Calculated properties

Compound & Symmetry & Functional & Remark & Result \\
\hline
cubic TiTaFeIr & F-43m & DFT-r2SCAN & - & ε′(633 nm) 0.85; imaginary part of the dielectric function at 633 nm 24 \\
YZr2Ru & Immm & DFT-r2SCAN & - & mean imaginary dielectric constant ε₂ due to interband transitions at wavelengths of 800 to 2500 nm 36 \\
CeCmZr2O7 & Imma & r2SCAN+U & - & modulus of the Ce atomic spin moment with SO coupling 0.92 Bohr magnetons; abs(m$_{s}$) on Cm (SOC) 6.19 Bohr magnetons \\
La4CBiTe & Cmcm & r2SCAN+rVV10 & - & 5d orbital population per La atom (occupied states) 2.1; 4f orbital population per La atom (occupied states) 0.2; DOS-weighted average of E − E$_{F}$ over occupied La 4f states -1.72 eV; 2p orbital population per C atom (occupied states) 3.0; DOS-weighted average of E − E$_{F}$ over occupied C 2p states -2.15 eV; 6s orbital population per Bi atom (occupied states) 1.6 \\
tetragonal MnNiRhGe & I-4m2 & DFT-r2SCAN & - & net magnetization 0.98 T; spin polarization of the density of states at the Fermi level 1 % \\
rhombohedral ordered K$_{0.375}$Na$_{0.625}$Cl & R-3m & r2SCAN+rVV10 shifted to the HSE06 gap & - & n(0) 1.58; optical dielectric constant 2.49; optical constant n at 589 nm 1.59; optical anisotropy Δn in the long-wavelength limit 0.002; refractive-index anisotropy at 589 nm 0.002; Abbe value 49 \\
cubic Cs$_{2}$LiPuCl$_{6}$ & Fm-3m & r2SCAN+U & - & energy above the convex hull 0.0 meV per atom; density ρ 4.03 g/cm^3 \\
Ti2Mn4Al3C3 & C2/c & DFT-r2SCAN & - & principal EFG component V$_{zz}$ at the Ti site -0.43 ×10²¹ V/m²; quadrupole asymmetry parameter for titanium 0.70; absolute value of the nuclear quadrupole coupling constant of titanium 2.57 MHz; highest NQR transition frequency for Ti 0.522 MHz \\
rhombohedral Tl$_{2}$SrMgCl$_{6}$ & R-3 & r2SCAN+rVV10 shifted to the HSE06 gap & - & n(0) 1.84; optical dielectric constant 3.40; optical constant n at 589 nm 1.88; optical anisotropy Δn in the long-wavelength limit 0.019; refractive-index anisotropy at 589 nm 0.020; Abbe value 30 \\
orthorhombic VRh$_{4}$Pt & Cmmm & DFT-r2SCAN & - & atomic volume 13.8 A^3/atom \\
tetragonal Yb$_{2}$IrIn$_{8}$ & P4/mmm & DFT-r2SCAN & - & R(450 nm) 68 %; R(550 nm) 69 %; R(633 nm) 68 %; R(650 nm) 68 % \\
orthorhombic La$_{2}$AlSn$_{2}$ & Immm & DFT-r2SCAN & - & intraband plasma frequency 3.24 eV; rms electron group velocity at E$_{F}$ 5.62 ×10⁵ m/s; product of electrical resistivity ρ and carrier mean free path λ 28.4 ×10⁻¹⁶ Ω m²; lowest plasma frequency ω$_{p}$ 2.26 eV; maximum Drude plasma frequency 4.39 eV; ρ × λ (best axis) 17.4 ×10⁻¹⁶ Ω m² \\
LaPd2Si2 & I4/mmm & DFT-r2SCAN & - & average Bader volume per La atom 20.5 Å³; average Bader volume per Pd atom 19.1 Å³; average Bader volume per Si atom 16.3 Å³ \\
LiIrPt2 & Cmmm & DFT-r2SCAN & - & mean imaginary dielectric constant ε₂ due to interband transitions at wavelengths of 800 to 2500 nm 58 \\
Sr2FeSnO6 & P4/mmm, No. 123 & r2SCAN+U & - & R(450 nm) 17 %; R(550 nm) 13 %; R(633 nm) 12 %; R(650 nm) 12 % \\
tetragonal CuAg$_{2}$Au & I4/mmm & DFT-r2SCAN & - & density of states at the Fermi level 0.27 per eV per atom \\
orthorhombic Au$_{2}$In & Cmc2$_{1}$ & DFT-r2SCAN & - & interband contribution to ε$_{2}$ at 0.5 eV 38; interband contribution to ε$_{2}$ at 0.75 eV 52; interband contribution to ε$_{2}$ at 1 eV 64; interband contribution to ε$_{2}$ at 1.25 eV 48; interband contribution to ε$_{2}$ at 1.5 eV 39; interband contribution to ε$_{2}$ at 2 eV 21 \\
triclinic C$_{8}$H$_{20}$N$_{6}$NiS$_{2}$ & P-1 & r2SCAN+rVV10 & - & formation energy per atom -0.10 eV per atom \\
Sr3Pd2Pt7 & R-3m & DFT-r2SCAN & - & density of states at the Fermi energy including spin-orbit interaction 0.52 per eV per atom \\
Y2MgMnO6 & C2/m & r2SCAN+U shifted to the HSE06 gap & - & direct optical absorption onset E$_{onset}$ at 1 μm⁻¹ 4.40 eV; calculated E$_{onset}$ − E$_{g}$ 0.17 eV; direct optical absorption onset E$_{onset}$ at 10 μm⁻¹ 4.60 eV; direct contribution to the absorption coefficient at 589 nm 0.00 per μm; maximum theoretical PV efficiency for a 0.5-micrometer-thick absorber (direct absorption only) 0.0 % \\
NaTbSi2O6 & P-1 & DFT-HSE06 & 4f levels left out & calculated direct band gap 6.05 eV \\
tetragonal Mg$_{2}$Pd$_{5}$Au & I4/mmm & DFT-r2SCAN & - & intraband plasma frequency 5.17 eV; rms electron group velocity at E$_{F}$ 4.30 ×10⁵ m/s; product of electrical resistivity ρ and carrier mean free path λ 9.76 ×10⁻¹⁶ Ω m²; lowest plasma frequency ω$_{p}$ 5.09 eV; maximum Drude plasma frequency 5.31 eV; ρ × λ (best axis) 9.70 ×10⁻¹⁶ Ω m² \\
C16H15N3O & P-1 & r2SCAN+rVV10 & - & electron effective mass at 11° from [10−1] 4.9 m0; electron effective mass at 18° from the normal to the ac plane 7.4 m0; electron effective mass at 16° from [111] 33 m0 \\
monoclinic MgAsS$_{2}$Br & C2/m & r2SCAN+rVV10 & - & effective mass of electrons in the layer plane 0.32 m0; electron DOS effective mass 1.6 m0; effective conduction band density of states (300 K) 4.9e+19 per cm³; spacing of the two lowest CBs 0.71 eV; effective mass of a hole (m*$_{h}$) 1.7 m0; effective hole mass in the layer plane 1.9 m0 \\